Calculated properties

crystal	system	method	remark	result
metal-ferroelectric-metal stack of (001)-oriented P4mm PbZr₀.₅Ti₀.₅O₃ and Ag(001) electrodes at zero bias	16 cation planes thick, ending in (Zr,Ti)O2 below and PbO above, ordered alloy, fcc Ag strained to fit the film, single domain	r2SCAN+rVV10	not checked against measurements; an interface reacted	energy difference between the polarities (polarized up minus down) -1.06 J/m²; voltage on the top electrode that makes both polarities equally stable (to first order) 0.70 V
Sc(N(CH3)2) adsorbed on Sc/Si-terminated ScSi(010) (axes c < a < b)	-	RPBE//rev-vdW-DF2	the same calculation in rev-vdW-DF2 missed its lab check	formation energy (against Sc(s), CH4(g), NH3(g) and H2(g)) 2.24 eV